Computed values

crystal & case & theory & Ge-F Wiberg bond order (forming bond) \\
\hline
TS2 for Ge–O bond cleavage in Ge(OH)F$_2$-OGe(OH)$_3$ (GeO$_2$ cluster model) by aqueous HF$_2$⁻ & 3 further explicit waters, etchant at 1 mol/L, associative path; at this point: Ge-F forms and H transfer & ωB97M-V/SMD//B3LYP-D4 & 0.09 \\